crystal & space group & case & method & remark & result \\
\hline
a single Rh adatom at an A step (with a square microfacet), with Ti in every second site of its edge, of Rh(111) & - & - & transition-state theory on PBEsol & the same calculation in r2SCAN+rVV10 missed its lab check on barriers; the added element's arrangement is assumed & rate per path of hopping along the step's foot (25 °C) 0.015 s⁻¹; rate per path of hopping along the step's foot (100 °C) 12 s⁻¹; rate per path of hopping along the step's foot (250 °C) 24000 s⁻¹; rate per path of hopping along the step's foot (400 °C) 1.6e+06 s⁻¹ \\
Ru(0001), with a quarter layer of O in hcp hollows (2×2) & - & O atom (in OH; bonded to H, and to 2 Ru of the surface) of the adsorbed product of the step H2O → OH* + H* (H2O dissociates at a bond to H), coverage 0.99 per nm² & PBEsol ΔSCF on r2SCAN+rVV10 geometries & the product may have lower forms & core-level O 1s binding energy (from the Fermi level, calibrated to one measured line) 530.98 eV \\
the reaction RuO(OH)* + H* → RuO* + H2O* on Ru/Si-terminated CsCl-type RuSi(110) & - & - & rev-vdW-DF2 & the saddle is only one stage's, and another may be higher; the barrier may be too low, as DFT didn't follow the whole path; DFT didn't follow the whole path & Ru-O distance in the transition state (breaking bond) 2.83 Å; O-H distance in the transition state (forming bond) 0.98 Å; magnitude of the transition state's imaginary frequency (rigid slab) 89 cm-1; net Bader charge on the adsorbate in the transition state -1.37 e; zero-point correction to the forward barrier 0.08 eV \\
decomposition of chemisorbed or physisorbed CH3C to surface-bound CH2C and H on Al/Ni-terminated NiAl(110) & - & - & rev-vdW-DF2 & this method missed its lab check & activation barrier from the adsorbed reactant 0.85 eV \\
scission of surface-bound CCHCO into surface-bound CHC and CO on Ir(111) & - & - & harmonic transition-state theory on rev-vdW-DF2 & this method missed its lab check on barriers & log10 of the forward rate constant in s⁻¹ (200 °C) 6.9; log10 of the forward rate constant in s⁻¹ (300 °C) 8.1; log10 of the forward rate constant in s⁻¹ (400 °C) 8.9; log10 of the backward rate constant in s⁻¹ (300 °C, per site at unit coverages) 2.9 \\
orthorhombic Pca2_1 ZrO2 with Gd and Sc on 3.12% and 3.12% of the cation sites and compensating V_O on 1.56% of the O sites & - & stress-free, one Zr30GdScO63 SQS, most favourable unconstrained ferroelectric reversal path identified in a cell of 32 f.u. & DFT-PBEsol & not checked against measurements & switching barrier 27.1 meV per formula unit \\
polar Pca2₁ phase of HfO2 with 6.25 cat.% La and 3.12 cat.% W & - & fully relaxed at zero stress, one Hf29La2WO64 special quasirandom structure, uniform switching path that exchanges the polar and spacer layers & DFT-r2SCAN & not checked against measurements & energy of the reversed state relative to the start, with the dopants left in place 3.4 meV per formula unit; spontaneous polarization (half the charge switched along c) 49.8 μC/cm² \\
amorphous InGaZnO4 with 6.9 OH per nm² & - & reaction O-H* + O-AlMe2* → (O)2AlMe* + CH4 (later ligand exchange; following O-H* + AlMe3 → O-AlMe2* + CH4; the grafted Al is bonded to one O and one OH of the surface), 1.16 nm² cell & r2SCAN+rVV10 & one patch of a glass that a learned potential made & zero-point correction to the activation barrier -0.07 eV; zero-point correction to the reaction energy (to the separated products) -0.01 eV \\
orthorhombic RhSi & Pnma & randomly distributed O interstitials, concentration of 3.0 per 100 host sites & r2SCAN on PBEsol geometries & many defects may have changed form on relaxing & density of states at the Fermi level 0.30 states/(eV atom) \\
gaseous nPrNH2 & - & name: propylamine & ωB97X-D3(BJ) & - & Hirshfeld charge on the CH3 group 0.01 e; least positive Hirshfeld charge on one CH2 group -0.01 e; most positive Hirshfeld charge on one CH2 group 0.05 e; Hirshfeld charge on the NH2 group -0.05 e \\
amorphous In-Ga-Zn-O (In:Ga:Zn = 1:4:1) & - & O atom (bonded to 1 In and 2 Ga at 1.85 to 2.22 Å), defect-free, melt-quenched sample 1 & DFT-r2SCAN & such values missed their lab check; a learned potential made the glass & quadrupole coupling C_Q of ¹⁷O 4.80 MHz; field-gradient asymmetry η 0.43 \\
gaseous GaBr3(thf) & - & name: tribromo(tetrahydrofuran)gallium & ωB97M-V//ωB97X-D3(BJ) & - & Br 4p share of the extra electron's orbital in the fragmented anion 40 %; Ga 4s share of the extra electron's orbital in the fragmented anion 34 %; Ga 4p share of the extra electron's orbital in the fragmented anion 19 %; share of the extra electron's orbital in the fragmented anion that lies outside the free atoms' occupied shells 6 %; root-mean-square radius of the extra electron's orbital in the fragmented anion 2.2 Å \\
rearranged surface-fluorinated m-ZrO2(-111) slab bearing F, with HF adsorbed at an areal density of 4.5 nm⁻² & - & removal of one surface atom as ZrF4(g), 1.33 nm² slab cell & HSE06//r2SCAN+rVV10 & not checked against measurements; a rebuilt layer, which a real surface needn't reach; an upper bound & removal energy (at the easiest site found, with any ligands taken from the surface) 1.73 eV \\
dipolar dissociation (DD) channel e⁻ + SbH2F → H⁻ + [SbHF]⁺ + e⁻ (gas phase) & - & - & CCSD(T)//ωB97X-D3(BJ) & not checked against measurements & thermochemical threshold energy at 0 K 10.64 eV \\
polar orthorhombic (Pca21) HfO2 with Nb on 3.12% of the cation sites and N on 1.56% of the anion sites & - & stress-free, one quasi-random Hf31NbO63N cell & DFT-HSE06 & - & mean static permittivity (at fixed strain) 21.5; static permittivity along the long axis a (at fixed strain) 18.6; static permittivity along b (at fixed strain) 23.3; static permittivity along the polar axis c (at fixed strain) 22.5 \\
gaseous Mo(CO)5⁻ & - & doublet, anion of: pentacarbonylmolybdenum & ωB97X-D3(BJ) & - & zero-point energy 1.098 eV \\